[r²SCAN] LaCuC (space group C2/m, No. 12): imaginary part of the dielectric constant due to interband transitions at 0.5 eV = 56, imaginary part of the dielectric constant due to interband transitions at 0.75 eV = 30, imaginary part of the dielectric constant due to interband transitions at 1 eV = 23, imaginary part of the dielectric constant due to interband transitions at 1.25 eV = 18, imaginary part of the dielectric constant due to interband transitions at 1.5 eV = 14, imaginary part of the dielectric constant due to interband transitions at 2 eV = 9.1
[r²SCAN+rVV10] C₂₂H₂₄Cd₂N₁₀O₁₂S₂ (space group P-1, No. 2): elastic modulus c24 = -2.7 GPa, elastic modulus c25 = 0.3 GPa, elastic modulus c26 = -1.6 GPa, elastic modulus c34 = -3.7 GPa, elastic modulus c35 = -3.1 GPa, elastic modulus c36 = 2.2 GPa
[r²SCAN] Y5Si2Sb (space group I4/mcm): orbital-resolved DOS at EF for Y 4d (eV⁻¹ per Y atom) = 0.91, orbital-resolved DOS at EF for Si 3p (eV⁻¹ per Si atom) = 0.22, orbital-resolved DOS at EF for Sb 5s (eV⁻¹ per Sb atom) = 0.009, orbital-resolved DOS at EF for Sb 5p (eV⁻¹ per Sb atom) = 0.069
[r²SCAN+U] LaMoO₄ (space group P4/nbm, No. 125): net magnetic moment μ = 0.00 μ_B/atom
[HSE] Li₂PmNpO₆ (space group R-3, No. 148) (remark: 4f levels left out): computed Eg (direct) = 3.18 eV, computed band gap with SOC = 2.83 eV, computed SOC-corrected minimum direct gap = 2.85 eV
[r²SCAN] ZrPd₅Ge (space group P4/mmm, No. 123): imaginary part of the dielectric constant due to interband transitions at 0.5 eV = 9.0, imaginary part of the dielectric constant due to interband transitions at 0.75 eV = 16, imaginary part of the dielectric constant due to interband transitions at 1 eV = 21, imaginary part of the dielectric constant due to interband transitions at 1.25 eV = 31, imaginary part of the dielectric constant due to interband transitions at 1.5 eV = 35, imaginary part of the dielectric constant due to interband transitions at 2 eV = 34
[r²SCAN with spin–orbit coupling] BiAuS₂ (space group Pm, No. 6): hole-band spin splitting = 130 meV, spin splitting ΔCB = 700 meV
[r²SCAN] Ta₃W₂ (space group I4/mmm, No. 139): per-atom electron population of the occupied Ta(5d) states = 4.0, mean energy of the filled tantalum 5d states measured from the Fermi level = -1.99 eV, per-atom electron population of the occupied W(5d) states = 5.0, mean energy of the filled tungsten 5d states measured from the Fermi level = -1.99 eV
[r²SCAN] La₃Cu₄Au₂ (space group C2/m, No. 12): formation energy from the elements = -0.47 eV per atom
[r²SCAN+rVV10] Ba2FeSbSe5 (space group Pnma): per-atom electron population of the occupied Ba(5p) states = 6.0, centroid of the occupied Ba 5p PDOS (E_VBM = 0) = -12.62 eV, per-atom electron population of the occupied Fe(3d) states = 6.3, centroid of the occupied Fe 3d PDOS (E_VBM = 0) = -3.73 eV, per-atom electron population of the occupied Sb(5s) states = 1.8, centroid of the occupied Sb 5s PDOS (E_VBM = 0) = -8.38 eV
[r²SCAN+rVV10] C₅H₁₀Ag₂N₄S₂ (space group P2/c, No. 13): principal component of the electric field gradient at the silver site = -15.2 ×10²¹ V/m², Ag-site field-gradient asymmetry parameter = 0.16, principal component of the electric field gradient at the sulfur site = 20.3 ×10²¹ V/m², S-site field-gradient asymmetry parameter = 0.17, modulus of the sulfur nuclear quadrupole coupling e²Qq/h = 34.1 MHz, frequency of the uppermost S NQR line = 17.2 MHz
[r²SCAN] Mg₂Sb (space group I4/mmm, No. 139): CIELAB lightness = 75, a* = 6, b* coordinate in CIELAB colour space = -2, chroma C* = 6
[r²SCAN] Tl2MgO4 (space group Imma): energy separation between the two highest valence bands = 0.00 eV
[r²SCAN] ordered Ba₁.₅Sr₁.₅Au₂ (space group Amm2, No. 38): imaginary part of the dielectric constant due to interband transitions at 0.5 eV = 58, imaginary part of the dielectric constant due to interband transitions at 0.75 eV = 47, imaginary part of the dielectric constant due to interband transitions at 1 eV = 39, imaginary part of the dielectric constant due to interband transitions at 1.25 eV = 24, imaginary part of the dielectric constant due to interband transitions at 1.5 eV = 17, imaginary part of the dielectric constant due to interband transitions at 2 eV = 9.6
[r²SCAN+rVV10 shifted to the HSE06 gap] ordered Cs₁.₅Rb₀.₅CuAs (space group Pm, No. 6): refractive index n (λ → ∞) = 2.52, optical dielectric constant = 6.37, refractive index at 589 nm = 3.05, optical anisotropy Δn in the long-wavelength limit = 0.273, birefringence Δn at 589 nm = 0.794, photon energy at which the direct absorption coefficient reaches 1 μm⁻¹ = 1.75 eV
[r²SCAN] BaPd₂GaSn (space group P4/nmm, No. 129): real part of the dielectric constant at a wavelength of 633 nm = -8.9, optical dielectric constant (imaginary part, 633 nm) = 11